Relaxed structures from a DFT study of these cases:
- a 2-atom Nb cluster on Al(111)
- a single Nb adatom on Al(111)
- a 3-atom Nb cluster on Al(111)
- a 4-atom Nb cluster on Al(111)
- a 5-atom Nb cluster on Al(111)
- a 6-atom Nb cluster on Al(111)

They can include metastable forms and reference structures, such as a clean host or a free molecule. Learned potentials proposed many of the starting structures, and made any amorphous part.

A slab (Al64Nb4), relaxed in r2SCAN+rVV10 with the first 32 atoms held:
68
Lattice="11.284 0 0 5.642 9.7722 0 0 0 25.4" pbc="T T F"
Al 1.41 0.814 2
Al 4.232 0.814 2
Al 7.052 0.814 2
Al 9.874 0.814 2
Al 2.821 3.257 2
Al 5.642 3.257 2
Al 8.463 3.257 2
Al 11.284 3.257 2
Al 4.232 5.7 2
Al 7.052 5.7 2
Al 9.874 5.7 2
Al 12.694 5.7 2
Al 5.642 8.143 2
Al 8.463 8.143 2
Al 11.284 8.143 2
Al 14.105 8.143 2
Al 2.821 1.629 4.303
Al 5.642 1.629 4.303
Al 8.463 1.629 4.303
Al 11.284 1.629 4.303
Al 4.232 4.072 4.303
Al 7.052 4.072 4.303
Al 9.874 4.072 4.303
Al 12.694 4.072 4.303
Al 5.642 6.515 4.303
Al 8.463 6.515 4.303
Al 11.284 6.515 4.303
Al 14.105 6.515 4.303
Al 7.052 8.958 4.303
Al 9.874 8.958 4.303
Al 12.694 8.958 4.303
Al 15.516 8.958 4.303
Al 8.495 0.018 6.548
Al 7.04 2.503 6.55
Al 4.23 7.293 6.548
Al 12.664 7.348 6.548
Al 2.82 0.003 6.627
Al 11.278 0.05 6.569
Al 1.415 2.442 6.626
Al 4.229 2.441 6.627
Al 11.24 4.846 6.55
Al 2.868 4.867 6.568
Al 8.463 4.887 6.618
Al 7.11 7.31 6.551
Al 11.245 9.742 6.568
Al 9.85 2.419 6.653
Al 5.633 4.919 6.654
Al 9.907 7.321 6.655
Al 6.992 0.905 8.643
Al 12.649 5.603 8.642
Al 5.746 8.152 8.644
Al 14.103 8.145 8.763
Al 11.253 3.208 8.937
Al 5.617 3.311 8.938
Al 8.521 8.139 8.938
Al 1.389 0.815 8.99
Al 4.241 0.794 8.992
Al 2.834 3.275 8.991
Al 8.455 3.251 8.993
Al 7.05 5.714 8.993
Al 9.887 5.697 8.995
Al 9.813 0.734 9.293
Al 4.193 5.792 9.292
Al 11.384 8.13 9.286
Nb 13.255 6.663 10.896
Nb 15.801 8.147 10.897
Nb 13.244 9.622 10.899
Nb 14.086 8.149 12.585

A slab (Al64Nb4), relaxed in r2SCAN+rVV10 with the first 32 atoms held:
68
Lattice="11.284 0 0 5.642 9.7722 0 0 0 25.4" pbc="T T F"
Al 1.41 0.814 2
Al 4.232 0.814 2
Al 7.052 0.814 2
Al 9.874 0.814 2
Al 2.821 3.257 2
Al 5.642 3.257 2
Al 8.463 3.257 2
Al 11.284 3.257 2
Al 4.232 5.7 2
Al 7.052 5.7 2
Al 9.874 5.7 2
Al 12.694 5.7 2
Al 5.642 8.143 2
Al 8.463 8.143 2
Al 11.284 8.143 2
Al 14.105 8.143 2
Al 2.821 1.629 4.303
Al 5.642 1.629 4.303
Al 8.463 1.629 4.303
Al 11.284 1.629 4.303
Al 4.232 4.072 4.303
Al 7.052 4.072 4.303
Al 9.874 4.072 4.303
Al 12.694 4.072 4.303
Al 5.642 6.515 4.303
Al 8.463 6.515 4.303
Al 11.284 6.515 4.303
Al 14.105 6.515 4.303
Al 7.052 8.958 4.303
Al 9.874 8.958 4.303
Al 12.694 8.958 4.303
Al 15.516 8.958 4.303
Al 8.391 0.037 6.541
Al 4.304 7.301 6.541
Al 12.688 7.339 6.527
Al 2.84 0.029 6.572
Al 5.666 0.029 6.65
Al 7.048 2.422 6.608
Al 4.238 2.457 6.59
Al 9.851 2.467 6.551
Al 12.699 2.462 6.603
Al 5.671 4.829 6.569
Al 2.827 4.889 6.63
Al 8.441 4.89 6.608
Al 11.269 4.901 6.586
Al 7.082 7.314 6.599
Al 9.866 7.349 6.596
Al 5.665 9.763 6.55
Al 9.889 0.845 8.691
Al 14.22 8.052 8.658
Al 4.356 5.616 8.818
Nb 5.671 8.176 8.847
Al 1.393 0.85 8.939
Al 4.23 0.87 8.9
Al 5.722 3.164 8.914
Al 8.435 3.247 8.936
Al 11.223 3.298 8.878
Al 9.823 5.697 8.932
Al 12.574 5.789 8.88
Al 11.126 8.187 8.93
Al 2.776 3.245 9
Al 7.061 5.757 9.026
Al 8.426 8.194 8.955
Al 7.082 0.609 9.439
Nb 12.966 7.655 10.906
Nb 14.889 9.306 10.937
Al 14.042 5.099 10.957
Nb 4.526 7.106 11.069

A slab (Al64Nb4), relaxed in RPBE with the first 32 atoms held:
68
Lattice="11.4993 0 0 5.7497 9.9587 0 0 0 25.8846" pbc="T T F"
Al 1.437 0.83 2.038
Al 4.313 0.83 2.038
Al 7.187 0.83 2.038
Al 10.062 0.83 2.038
Al 2.875 3.319 2.038
Al 5.75 3.319 2.038
Al 8.624 3.319 2.038
Al 11.499 3.319 2.038
Al 4.313 5.809 2.038
Al 7.187 5.809 2.038
Al 10.062 5.809 2.038
Al 12.936 5.809 2.038
Al 5.75 8.298 2.038
Al 8.625 8.298 2.038
Al 11.499 8.298 2.038
Al 14.374 8.298 2.038
Al 2.875 1.66 4.385
Al 5.75 1.66 4.385
Al 8.625 1.66 4.385
Al 11.499 1.66 4.385
Al 4.313 4.15 4.385
Al 7.187 4.15 4.385
Al 10.062 4.15 4.385
Al 12.936 4.15 4.385
Al 5.75 6.639 4.385
Al 8.625 6.639 4.385
Al 11.499 6.639 4.385
Al 14.374 6.639 4.385
Al 7.187 9.129 4.385
Al 10.062 9.129 4.385
Al 12.936 9.129 4.385
Al 15.812 9.129 4.385
Al 5.784 0.072 6.628
Al 11.535 4.946 6.627
Al 10.009 7.483 6.595
Al 11.454 0.003 6.69
Al 1.457 2.482 6.676
Al 4.342 2.536 6.681
Al 10.01 2.487 6.742
Al 8.554 4.913 6.719
Al 2.889 4.981 6.731
Al 5.764 4.983 6.742
Al 12.979 7.43 6.661
Al 7.171 7.459 6.75
Al 15.804 7.462 6.73
Al 8.595 9.95 6.685
Al 7.216 2.462 6.804
Al 14.32 9.949 6.783
Al 10.031 5.838 8.723
Al 11.421 8.343 8.704
Al 4.327 0.916 8.914
Al 1.404 0.838 9.014
Al 11.527 3.239 8.972
Al 9.874 0.874 9.111
Al 2.933 3.331 9.052
Al 5.909 3.322 9.138
Al 12.945 5.743 9.136
Al 4.353 5.793 9.097
Al 5.691 8.358 9.068
Al 7.188 5.912 9.224
Al 14.362 8.26 9.166
Al 8.571 8.4 9.158
Al 8.737 3.507 9.703
Al 7.069 0.604 9.924
Nb 11.01 4.952 11.025
Nb 12.238 7.592 11.11
Nb 10.497 9.243 11.076
Nb 9.442 6.709 11.219

A slab (Al64Nb4), relaxed in PBEsol with the first 32 atoms held:
68
Lattice="11.3542 0 0 5.6771 9.833 0 0 0 25.558" pbc="T T F"
Al 1.419 0.819 2.012
Al 4.258 0.819 2.012
Al 7.096 0.819 2.012
Al 9.935 0.819 2.012
Al 2.838 3.277 2.012
Al 5.677 3.277 2.012
Al 8.516 3.277 2.012
Al 11.354 3.277 2.012
Al 4.258 5.735 2.012
Al 7.096 5.735 2.012
Al 9.935 5.735 2.012
Al 12.773 5.735 2.012
Al 5.677 8.194 2.012
Al 8.516 8.194 2.012
Al 11.354 8.194 2.012
Al 14.193 8.194 2.012
Al 2.838 1.639 4.33
Al 5.677 1.639 4.33
Al 8.516 1.639 4.33
Al 11.354 1.639 4.33
Al 4.258 4.097 4.33
Al 7.096 4.097 4.33
Al 9.935 4.097 4.33
Al 12.773 4.097 4.33
Al 5.677 6.556 4.33
Al 8.516 6.556 4.33
Al 11.354 6.556 4.33
Al 14.193 6.556 4.33
Al 7.096 9.014 4.33
Al 9.935 9.014 4.33
Al 12.773 9.014 4.33
Al 15.613 9.014 4.33
Al 5.703 0.074 6.547
Al 11.388 4.883 6.54
Al 9.883 7.393 6.508
Al 11.309 0.003 6.618
Al 1.438 2.45 6.599
Al 4.284 2.506 6.605
Al 8.444 4.853 6.63
Al 12.818 7.337 6.572
Al 8.485 9.827 6.607
Al 9.881 2.454 6.662
Al 2.852 4.917 6.652
Al 5.687 4.923 6.667
Al 7.079 7.366 6.67
Al 15.604 7.372 6.657
Al 14.134 9.824 6.723
Al 7.121 2.432 6.76
Al 9.904 5.767 8.606
Al 11.293 8.23 8.586
Al 4.254 0.908 8.814
Al 1.386 0.833 8.922
Al 11.38 3.209 8.862
Al 9.78 0.862 9.013
Al 2.885 3.296 8.955
Al 5.807 3.299 9.044
Al 4.293 5.729 9.001
Al 12.778 5.675 9.005
Al 5.632 8.25 8.975
Al 8.477 8.299 9.041
Al 7.106 5.839 9.114
Al 14.182 8.152 9.068
Al 8.624 3.457 9.566
Al 6.983 0.651 9.671
Nb 10.867 4.903 10.88
Nb 10.399 9.118 10.915
Nb 12.063 7.461 10.973
Nb 9.318 6.629 11.061

A slab (Al64Nb4), relaxed in RPBE with the first 32 atoms held:
68
Lattice="11.4993 0 0 5.7497 9.9587 0 0 0 25.8846" pbc="T T F"
Al 1.437 0.83 2.038
Al 4.313 0.83 2.038
Al 7.187 0.83 2.038
Al 10.062 0.83 2.038
Al 2.875 3.319 2.038
Al 5.75 3.319 2.038
Al 8.624 3.319 2.038
Al 11.499 3.319 2.038
Al 4.313 5.809 2.038
Al 7.187 5.809 2.038
Al 10.062 5.809 2.038
Al 12.936 5.809 2.038
Al 5.75 8.298 2.038
Al 8.625 8.298 2.038
Al 11.499 8.298 2.038
Al 14.374 8.298 2.038
Al 2.875 1.66 4.385
Al 5.75 1.66 4.385
Al 8.625 1.66 4.385
Al 11.499 1.66 4.385
Al 4.313 4.15 4.385
Al 7.187 4.15 4.385
Al 10.062 4.15 4.385
Al 12.936 4.15 4.385
Al 5.75 6.639 4.385
Al 8.625 6.639 4.385
Al 11.499 6.639 4.385
Al 14.374 6.639 4.385
Al 7.187 9.129 4.385
Al 10.062 9.129 4.385
Al 12.936 9.129 4.385
Al 15.812 9.129 4.385
Al 10.013 2.515 6.638
Al 14.299 9.913 6.637
Al 5.741 0.001 6.73
Al 1.455 2.459 6.665
Al 4.367 2.472 6.665
Al 5.746 4.989 6.721
Al 8.582 4.951 6.696
Al 11.529 4.998 6.665
Al 14.361 5.034 6.713
Al 4.318 7.479 6.728
Al 7.18 7.482 6.724
Al 10.052 7.526 6.675
Al 5.803 9.943 6.667
Al 2.859 0.039 6.763
Al 7.219 2.48 6.762
Al 12.912 7.442 6.763
Al 9.991 0.728 8.714
Al 3.03 3.322 8.837
Al 9.998 5.886 8.841
Al 11.468 3.224 8.865
Al 4.343 0.83 9.126
Al 5.862 3.33 9.081
Al 4.325 5.83 9.115
Al 7.189 5.816 9.097
Al 11.49 8.295 9.127
Al 14.354 8.267 9.085
Al 8.598 8.376 9.079
Al 7.215 0.844 9.163
Al 5.759 8.365 9.152
Al 1.437 0.929 9.47
Al 8.751 3.334 9.526
Al 12.954 5.813 9.485
Nb 10.571 1.629 11.071
Nb 13.053 3.378 11.096
Nb 10.864 4.655 11.091
Nb 11.287 2.812 12.91

A slab (Al64Nb4), relaxed in PBEsol with the first 32 atoms held:
68
Lattice="11.3542 0 0 5.6771 9.833 0 0 0 25.558" pbc="T T F"
Al 1.419 0.819 2.012
Al 4.258 0.819 2.012
Al 7.096 0.819 2.012
Al 9.935 0.819 2.012
Al 2.838 3.277 2.012
Al 5.677 3.277 2.012
Al 8.516 3.277 2.012
Al 11.354 3.277 2.012
Al 4.258 5.735 2.012
Al 7.096 5.735 2.012
Al 9.935 5.735 2.012
Al 12.773 5.735 2.012
Al 5.677 8.194 2.012
Al 8.516 8.194 2.012
Al 11.354 8.194 2.012
Al 14.193 8.194 2.012
Al 2.838 1.639 4.33
Al 5.677 1.639 4.33
Al 8.516 1.639 4.33
Al 11.354 1.639 4.33
Al 4.258 4.097 4.33
Al 7.096 4.097 4.33
Al 9.935 4.097 4.33
Al 12.773 4.097 4.33
Al 5.677 6.556 4.33
Al 8.516 6.556 4.33
Al 11.354 6.556 4.33
Al 14.193 6.556 4.33
Al 7.096 9.014 4.33
Al 9.935 9.014 4.33
Al 12.773 9.014 4.33
Al 15.613 9.014 4.33
Al 9.89 2.484 6.548
Al 1.44 2.429 6.585
Al 4.316 2.443 6.589
Al 5.674 4.927 6.65
Al 8.474 4.889 6.62
Al 11.383 4.935 6.583
Al 14.183 4.971 6.633
Al 9.924 7.432 6.596
Al 5.736 9.815 6.584
Al 14.116 9.785 6.555
Al 2.828 0.04 6.691
Al 5.67 0.002 6.658
Al 7.13 2.448 6.692
Al 12.749 7.348 6.691
Al 4.267 7.388 6.656
Al 7.093 7.385 6.654
Al 9.867 0.721 8.591
Al 2.988 3.283 8.731
Al 9.882 5.813 8.733
Al 11.32 3.187 8.754
Al 4.289 0.826 9.029
Al 5.786 3.291 8.988
Al 7.104 5.747 9.004
Al 4.271 5.759 9.017
Al 11.347 8.189 9.028
Al 14.177 8.171 8.987
Al 8.495 8.27 8.982
Al 7.134 0.838 9.076
Al 5.689 8.27 9.061
Al 1.419 0.923 9.371
Al 8.637 3.301 9.415
Al 12.789 5.734 9.364
Nb 10.42 1.614 10.899
Nb 12.893 3.337 10.95
Nb 10.718 4.603 10.948
Nb 11.162 2.783 12.708

A slab (Al64Nb5, net moment 1.3 μB), relaxed in r2SCAN+rVV10 with the first 32 atoms held:
69
Lattice="11.284 0 0 5.642 9.7722 0 0 0 25.4" pbc="T T F"
Al 1.41 0.814 2
Al 4.232 0.814 2
Al 7.052 0.814 2
Al 9.874 0.814 2
Al 2.821 3.257 2
Al 5.642 3.257 2
Al 8.463 3.257 2
Al 11.284 3.257 2
Al 4.232 5.7 2
Al 7.052 5.7 2
Al 9.874 5.7 2
Al 12.694 5.7 2
Al 5.642 8.143 2
Al 8.463 8.143 2
Al 11.284 8.143 2
Al 14.105 8.143 2
Al 2.821 1.629 4.303
Al 5.642 1.629 4.303
Al 8.463 1.629 4.303
Al 11.284 1.629 4.303
Al 4.232 4.072 4.303
Al 7.052 4.072 4.303
Al 9.874 4.072 4.303
Al 12.694 4.072 4.303
Al 5.642 6.515 4.303
Al 8.463 6.515 4.303
Al 11.284 6.515 4.303
Al 14.105 6.515 4.303
Al 7.052 8.958 4.303
Al 9.874 8.958 4.303
Al 12.694 8.958 4.303
Al 15.516 8.958 4.303
Al 4.177 2.42 6.53
Al 7.078 2.454 6.5
Al 14.142 9.742 6.533
Al 2.821 0.01 6.628
Al 9.883 2.421 6.598
Al 12.653 2.421 6.592
Al 5.631 4.927 6.59
Al 8.474 4.95 6.564
Al 11.268 4.88 6.627
Al 14.106 4.911 6.618
Al 4.269 7.304 6.568
Al 7.068 7.346 6.596
Al 12.637 7.335 6.613
Al 9.883 7.368 6.616
Al 5.652 9.757 6.616
Al 11.26 9.755 6.645
Al 5.651 3.163 8.633
Al 7.219 0.905 8.705
Al 2.644 3.259 8.818
Al 8.413 3.435 8.754
Al 14.178 7.961 8.759
Al 1.395 0.783 8.933
Al 9.918 5.825 8.943
Al 5.673 8.096 8.926
Al 8.51 8.183 8.94
Al 9.935 0.664 8.994
Al 11.149 3.198 9.04
Al 12.641 5.691 8.959
Al 7.082 5.773 8.96
Al 4.125 0.912 9.062
Al 4.294 5.567 9.246
Al 11.403 8.357 9.479
Nb 4.325 3.292 10.879
Nb 13.73 9.443 10.939
Nb 8.732 2.064 10.967
Nb 6.681 3.771 11.028
Nb 5.986 1.07 11.062

A slab (Al64Nb5, net moment 1.3 μB), relaxed in r2SCAN+rVV10 with the first 32 atoms held:
69
Lattice="11.284 0 0 5.642 9.7722 0 0 0 25.4" pbc="T T F"
Al 1.41 0.814 2
Al 4.232 0.814 2
Al 7.052 0.814 2
Al 9.874 0.814 2
Al 2.821 3.257 2
Al 5.642 3.257 2
Al 8.463 3.257 2
Al 11.284 3.257 2
Al 4.232 5.7 2
Al 7.052 5.7 2
Al 9.874 5.7 2
Al 12.694 5.7 2
Al 5.642 8.143 2
Al 8.463 8.143 2
Al 11.284 8.143 2
Al 14.105 8.143 2
Al 2.821 1.629 4.303
Al 5.642 1.629 4.303
Al 8.463 1.629 4.303
Al 11.284 1.629 4.303
Al 4.232 4.072 4.303
Al 7.052 4.072 4.303
Al 9.874 4.072 4.303
Al 12.694 4.072 4.303
Al 5.642 6.515 4.303
Al 8.463 6.515 4.303
Al 11.284 6.515 4.303
Al 14.105 6.515 4.303
Al 7.052 8.958 4.303
Al 9.874 8.958 4.303
Al 12.694 8.958 4.303
Al 15.516 8.958 4.303
Al 11.248 0.025 6.505
Al 12.691 2.489 6.538
Al 7.024 7.301 6.537
Al 8.523 9.761 6.516
Al 8.442 0.011 6.62
Al 4.26 2.43 6.591
Al 7.057 2.435 6.588
Al 5.629 4.9 6.64
Al 8.447 4.865 6.589
Al 11.323 4.86 6.589
Al 14.118 4.931 6.571
Al 9.917 7.327 6.587
Al 12.673 7.35 6.607
Al 15.479 7.333 6.604
Al 9.906 2.457 6.677
Al 11.272 9.733 6.725
Al 1.528 0.794 8.608
Al 8.345 8.07 8.721
Al 2.908 3.415 8.774
Al 9.967 5.572 8.779
Al 5.518 8.29 8.753
Al 5.671 3.281 8.919
Al 12.716 5.754 8.925
Al 6.982 0.818 8.98
Al 9.747 0.842 8.98
Al 8.466 3.241 8.951
Al 7.111 5.615 9.014
Al 13.954 8.171 8.956
Al 4.223 0.949 9.097
Al 4.328 5.821 9.079
Al 11.342 3.143 9.281
Al 11.055 8.159 9.556
Nb 0.451 0.237 10.948
Nb 2.078 2.027 10.856
Nb 8.872 6.673 10.963
Nb 6.511 7.338 11.01
Nb 8.768 9.201 11.092

A slab (Al64Nb5, net moment 1 μB), relaxed in r2SCAN+rVV10 with the first 32 atoms held:
69
Lattice="11.284 0 0 5.642 9.7722 0 0 0 25.4" pbc="T T F"
Al 1.41 0.814 2
Al 4.232 0.814 2
Al 7.052 0.814 2
Al 9.874 0.814 2
Al 2.821 3.257 2
Al 5.642 3.257 2
Al 8.463 3.257 2
Al 11.284 3.257 2
Al 4.232 5.7 2
Al 7.052 5.7 2
Al 9.874 5.7 2
Al 12.694 5.7 2
Al 5.642 8.143 2
Al 8.463 8.143 2
Al 11.284 8.143 2
Al 14.105 8.143 2
Al 2.821 1.629 4.303
Al 5.642 1.629 4.303
Al 8.463 1.629 4.303
Al 11.284 1.629 4.303
Al 4.232 4.072 4.303
Al 7.052 4.072 4.303
Al 9.874 4.072 4.303
Al 12.694 4.072 4.303
Al 5.642 6.515 4.303
Al 8.463 6.515 4.303
Al 11.284 6.515 4.303
Al 14.105 6.515 4.303
Al 7.052 8.958 4.303
Al 9.874 8.958 4.303
Al 12.694 8.958 4.303
Al 15.516 8.958 4.303
Al 7.046 2.486 6.533
Al 9.88 2.486 6.533
Al 14.105 9.748 6.509
Al 0.062 0.005 6.552
Al 5.579 0.004 6.551
Al 1.428 2.415 6.633
Al 4.214 2.415 6.632
Al 2.821 4.861 6.589
Al 5.641 4.907 6.599
Al 8.463 4.911 6.641
Al 11.285 4.907 6.599
Al 4.227 7.307 6.58
Al 7.077 7.333 6.598
Al 9.849 7.334 6.599
Al 12.699 7.308 6.58
Al 2.82 0.027 6.674
Al 7.046 0.785 8.633
Al 9.877 0.786 8.634
Al 5.576 3.295 8.843
Al 11.351 3.297 8.842
Al 5.697 8.118 8.82
Al 11.23 8.119 8.82
Al 4.218 5.697 8.928
Al 12.708 5.698 8.928
Al 2.822 3.116 8.971
Al 8.464 3.295 8.956
Al 7.059 5.716 8.968
Al 9.868 5.716 8.968
Al 14.106 8.107 8.971
Al 8.463 8.273 8.999
Al 1.207 0.822 9.715
Al 4.437 0.822 9.724
Nb 6.902 2.157 10.893
Nb 10.028 2.158 10.893
Nb 12.531 9.213 10.932
Nb 15.683 9.213 10.932
Nb 8.466 0.773 12.34

A slab (Al64Nb5), relaxed in r2SCAN+rVV10 with the first 32 atoms held:
69
Lattice="11.284 0 0 5.642 9.7722 0 0 0 25.4" pbc="T T F"
Al 1.41 0.814 2
Al 4.232 0.814 2
Al 7.052 0.814 2
Al 9.874 0.814 2
Al 2.821 3.257 2
Al 5.642 3.257 2
Al 8.463 3.257 2
Al 11.284 3.257 2
Al 4.232 5.7 2
Al 7.052 5.7 2
Al 9.874 5.7 2
Al 12.694 5.7 2
Al 5.642 8.143 2
Al 8.463 8.143 2
Al 11.284 8.143 2
Al 14.105 8.143 2
Al 2.821 1.629 4.303
Al 5.642 1.629 4.303
Al 8.463 1.629 4.303
Al 11.284 1.629 4.303
Al 4.232 4.072 4.303
Al 7.052 4.072 4.303
Al 9.874 4.072 4.303
Al 12.694 4.072 4.303
Al 5.642 6.515 4.303
Al 8.463 6.515 4.303
Al 11.284 6.515 4.303
Al 14.105 6.515 4.303
Al 7.052 8.958 4.303
Al 9.874 8.958 4.303
Al 12.694 8.958 4.303
Al 15.516 8.958 4.303
Al 5.591 0.007 6.495
Al 8.513 0.008 6.496
Al 7.052 2.572 6.501
Al 2.915 4.842 6.528
Al 11.189 4.842 6.529
Al 12.694 7.282 6.49
Al 4.254 7.302 6.611
Al 9.85 7.301 6.611
Al 2.827 0.009 6.674
Al 11.277 0.008 6.673
Al 1.41 2.44 6.654
Al 4.248 2.409 6.687
Al 9.857 2.409 6.686
Al 5.637 4.931 6.668
Al 8.468 4.93 6.669
Al 7.052 7.343 6.688
Al 7.049 0.988 8.482
Al 12.695 5.413 8.523
Al 11.403 8.131 8.723
Al 13.985 8.131 8.723
Al 1.41 0.774 8.993
Al 2.875 3.144 9.036
Al 11.23 3.144 9.035
Al 5.621 3.31 9.018
Al 8.483 3.309 9.017
Al 7.053 5.704 9.002
Al 5.61 8.137 9.022
Al 8.494 8.137 9.022
Al 4.096 5.732 9.528
Al 10.01 5.729 9.527
Al 4.38 0.707 9.593
Al 9.722 0.709 9.588
Nb 12.693 6.53 10.822
Nb 12.694 9.691 10.788
Nb 10.412 8.079 11.09
Nb 14.976 8.083 11.09
Nb 12.694 8.133 12.654

A slab (Al64Nb5), relaxed in r2SCAN+rVV10 with the first 32 atoms held:
69
Lattice="11.284 0 0 5.642 9.7722 0 0 0 25.4" pbc="T T F"
Al 1.41 0.814 2
Al 4.232 0.814 2
Al 7.052 0.814 2
Al 9.874 0.814 2
Al 2.821 3.257 2
Al 5.642 3.257 2
Al 8.463 3.257 2
Al 11.284 3.257 2
Al 4.232 5.7 2
Al 7.052 5.7 2
Al 9.874 5.7 2
Al 12.694 5.7 2
Al 5.642 8.143 2
Al 8.463 8.143 2
Al 11.284 8.143 2
Al 14.105 8.143 2
Al 2.821 1.629 4.303
Al 5.642 1.629 4.303
Al 8.463 1.629 4.303
Al 11.284 1.629 4.303
Al 4.232 4.072 4.303
Al 7.052 4.072 4.303
Al 9.874 4.072 4.303
Al 12.694 4.072 4.303
Al 5.642 6.515 4.303
Al 8.463 6.515 4.303
Al 11.284 6.515 4.303
Al 14.105 6.515 4.303
Al 7.052 8.958 4.303
Al 9.874 8.958 4.303
Al 12.694 8.958 4.303
Al 15.516 8.958 4.303
Al 11.292 0.051 6.543
Al 7.025 7.276 6.47
Al 9.922 7.323 6.523
Al 2.849 0.018 6.558
Al 5.654 0.044 6.602
Al 8.452 0.023 6.64
Al 4.241 2.431 6.58
Al 7.095 2.446 6.608
Al 1.431 2.466 6.579
Al 9.869 2.475 6.634
Al 5.592 4.84 6.582
Al 8.479 4.851 6.568
Al 11.349 4.889 6.614
Al 15.467 7.343 6.608
Al 12.709 7.377 6.585
Al 14.117 4.917 6.672
Al 8.447 8.01 8.628
Al 6.907 5.734 8.721
Al 5.703 8.191 8.69
Nb 1.451 0.79 8.814
Al 10.038 5.631 8.835
Al 9.729 0.853 8.915
Al 5.653 2.942 8.885
Al 2.855 3.166 8.915
Al 12.512 8.975 8.902
Al 4.273 0.596 9.035
Al 11.308 3.198 8.971
Al 12.732 6.05 8.973
Al 8.467 3.415 9.217
Al 4.207 5.491 9.191
Al 14.669 8.053 10.145
Al 10.629 7.799 10.38
Nb 8.332 6.333 10.829
Al 6.468 4.261 10.979
Nb 5.601 9.62 10.97
Nb 5.739 6.909 11.052
Nb 7.89 8.917 11.061

A slab (Al64Nb5, net moment 0.4 μB), relaxed in RPBE with the first 32 atoms held:
69
Lattice="11.4993 0 0 5.7497 9.9587 0 0 0 25.8846" pbc="T T F"
Al 1.437 0.83 2.038
Al 4.313 0.83 2.038
Al 7.187 0.83 2.038
Al 10.062 0.83 2.038
Al 2.875 3.319 2.038
Al 5.75 3.319 2.038
Al 8.624 3.319 2.038
Al 11.499 3.319 2.038
Al 4.313 5.809 2.038
Al 7.187 5.809 2.038
Al 10.062 5.809 2.038
Al 12.936 5.809 2.038
Al 5.75 8.298 2.038
Al 8.625 8.298 2.038
Al 11.499 8.298 2.038
Al 14.374 8.298 2.038
Al 2.875 1.66 4.385
Al 5.75 1.66 4.385
Al 8.625 1.66 4.385
Al 11.499 1.66 4.385
Al 4.313 4.15 4.385
Al 7.187 4.15 4.385
Al 10.062 4.15 4.385
Al 12.936 4.15 4.385
Al 5.75 6.639 4.385
Al 8.625 6.639 4.385
Al 11.499 6.639 4.385
Al 14.374 6.639 4.385
Al 7.187 9.129 4.385
Al 10.062 9.129 4.385
Al 12.936 9.129 4.385
Al 15.812 9.129 4.385
Al 4.247 2.46 6.648
Al 7.215 2.51 6.605
Al 14.421 9.923 6.642
Al 2.874 0.009 6.728
Al 10.071 2.467 6.713
Al 12.891 2.47 6.708
Al 5.729 5.025 6.714
Al 11.478 4.977 6.733
Al 14.375 5.001 6.73
Al 8.629 5.055 6.668
Al 4.342 7.442 6.68
Al 7.198 7.487 6.698
Al 10.071 7.513 6.716
Al 12.878 7.481 6.729
Al 5.761 9.948 6.719
Al 11.471 9.935 6.76
Al 7.377 0.928 8.821
Al 5.753 3.194 8.777
Al 8.559 3.533 8.886
Al 14.449 8.095 8.932
Al 2.663 3.344 8.987
Al 1.42 0.804 9.072
Al 12.865 5.809 9.102
Al 7.236 5.908 9.121
Al 10.117 5.964 9.079
Al 5.8 8.249 9.05
Al 8.693 8.354 9.074
Al 10.138 0.631 9.171
Al 4.167 0.957 9.238
Al 11.327 3.241 9.201
Al 4.409 5.68 9.425
Al 11.617 8.569 9.706
Nb 4.413 3.407 11.046
Nb 8.899 2.114 11.096
Nb 13.969 9.67 11.094
Nb 6.105 1.169 11.185
Nb 6.802 3.868 11.176

A slab (Al64Nb5), relaxed in PBEsol with the first 32 atoms held:
69
Lattice="11.3542 0 0 5.6771 9.833 0 0 0 25.558" pbc="T T F"
Al 1.419 0.819 2.012
Al 4.258 0.819 2.012
Al 7.096 0.819 2.012
Al 9.935 0.819 2.012
Al 2.838 3.277 2.012
Al 5.677 3.277 2.012
Al 8.516 3.277 2.012
Al 11.354 3.277 2.012
Al 4.258 5.735 2.012
Al 7.096 5.735 2.012
Al 9.935 5.735 2.012
Al 12.773 5.735 2.012
Al 5.677 8.194 2.012
Al 8.516 8.194 2.012
Al 11.354 8.194 2.012
Al 14.193 8.194 2.012
Al 2.838 1.639 4.33
Al 5.677 1.639 4.33
Al 8.516 1.639 4.33
Al 11.354 1.639 4.33
Al 4.258 4.097 4.33
Al 7.096 4.097 4.33
Al 9.935 4.097 4.33
Al 12.773 4.097 4.33
Al 5.677 6.556 4.33
Al 8.516 6.556 4.33
Al 11.354 6.556 4.33
Al 14.193 6.556 4.33
Al 7.096 9.014 4.33
Al 9.935 9.014 4.33
Al 12.773 9.014 4.33
Al 15.613 9.014 4.33
Al 7.125 2.477 6.518
Al 4.192 2.433 6.56
Al 9.947 2.432 6.635
Al 12.729 2.438 6.633
Al 5.661 4.968 6.628
Al 8.523 4.991 6.59
Al 4.288 7.352 6.601
Al 7.109 7.393 6.628
Al 9.944 7.416 6.649
Al 5.688 9.821 6.646
Al 14.238 9.796 6.562
Al 2.834 0.009 6.656
Al 11.336 4.91 6.663
Al 14.195 4.942 6.659
Al 12.715 7.384 6.654
Al 11.324 9.812 6.674
Al 7.272 0.916 8.707
Al 5.68 3.169 8.654
Al 8.455 3.477 8.774
Al 14.268 7.992 8.829
Al 2.632 3.291 8.884
Al 1.393 0.79 8.984
Al 12.707 5.728 9.011
Al 7.131 5.817 9.022
Al 9.982 5.873 8.99
Al 5.717 8.137 8.96
Al 8.573 8.242 8.98
Al 9.993 0.624 9.064
Al 4.124 0.94 9.106
Al 11.184 3.198 9.108
Al 4.337 5.594 9.329
Al 11.465 8.439 9.55
Nb 4.37 3.311 10.901
Nb 6.023 1.124 11.043
Nb 8.762 2.08 10.963
Nb 6.729 3.781 11.032
Nb 13.76 9.538 10.952
